Simulation summary

- HfZrC2 (R-3m): DFT (r2SCAN) shear modulus 183 GPa, Young's modulus 436 GPa, Poisson ratio 0.19, density 9.54 g/cm³, hydrostatic bulk modulus 238 GPa, universal anisotropy index 0.01
- Mg<sub>3</sub>Pd<sub>2</sub>Zn (P4/mmm): DFT (r2SCAN) mean Bader charge (Mg) 1.57 e, mean Bader charge (Pd) -1.74 e, mean Bader charge (Zn) -1.24 e
- Cs<sub>2</sub>SeS<sub>2</sub> (Cmc2<sub>1</sub>): r²SCAN+rVV10 nearest neighbours (Se–S) 2.23 Å, nearest neighbours (Cs–S) 3.46 Å, nearest neighbours (Cs–Se) 3.49 Å
- copper indium selenide (I-42m): r²SCAN+rVV10 distance to the next valence band 0.49 eV
- SrCu<sub>3</sub>Se<sub>3</sub> (R-3): DFT (r2SCAN) width of hyperbolic range 0.34 eV, mean interband ε2 from 800 to 2500 nm 5.9
- Ba<sub>2</sub>SrO<sub>3</sub> (P-3m1): hybrid DFT (HSE06) theoretical least direct gap 3.73 eV, theoretical band gap with spin-orbit coupling 3.69 eV
- KTP-type KSnO(AsO<sub>4</sub>): DFT (r2SCAN) hole mass (along c) 1.4 m_e, hole mass (along b) 8.6 m_e
- Ba<sub>3</sub>Fe<sub>2</sub>Ga<sub>2</sub>Al<sub>2</sub>O<sub>12</sub> (P2<sub>1</sub>): hybrid DFT (HSE06) theoretical least direct gap 4.74 eV